Computed values

SiH (P-3m1) / r2SCAN and r2SCAN+rVV10 / static εr: 6.4
Ba2Cu3S6V (C2/c) / r²SCAN / static εr: 18.3
KP (P212121) / r2SCAN and r2SCAN+rVV10 / static εr: 9.2
Cl4CuRb2 (Cmce) / r2SCAN+rVV10 and HSE06 / static εr: 6.0
CaCoGe2O6 (C2/c) / r2SCAN+U and HSE06 / static εr: 9.2
Ag3GaIn2Se6 (C2) / r2SCAN and r2SCAN+rVV10 / static εr: 11.0
Ca3NbN3 (Cmcm) / r²SCAN / static εr: 19.1
CuMg2O6Te (P1) / r2SCAN and HSE06 / static εr: 10.3
Ni(HSeO3)2·4H2O (C2/c) / r2SCAN+U+rVV10 and HSE06 / static εr: 5.6
Cu2HgO4 (I41/a) / r²SCAN / static εr: 15.9
CuErS2 (Pnma) / r²SCAN / static εr: 14.4
AuFeO6Sr2 (C2/m) / r2SCAN+U and HSE06 / static εr: 24.7
H4KLiN2O6S2 (P21) / r²SCAN / static εr: 4.8
Cd3Te4Zn (I-42m) / r2SCAN and r2SCAN+rVV10 / static εr: 10.5
S3Sc2 (Fddd) / r²SCAN / static εr: 19.6
CaCu3Fe2Sb2O12 (Pn-3) / r2SCAN+U and HSE06 / static εr: 18.0